r²SCAN+rVV10 run on slab model of the orthorhombic Pca21 Hf0.5Zr0.5O2 (100) surface (free-standing, 6 cation layers), polar axis c, Hf and Zr in alternate planes, 1×2 cell, bare, doped with 2 Lu for Hf and 1 O vacancy per 51 Å² cell, dopants in the outermost cation layer at the face with the lower vacuum level before doping (remark: not checked against measurements; the doped film is only metastable) finished: E_sol(Lu), bixbyite Lu2O3 consumed, monoclinic HfO2 released = 0.201 eV per Lu, dopant-induced change in the vacuum energy difference across the slab (surface with higher E_vac before doping minus the opposite surface) = 0.68 eV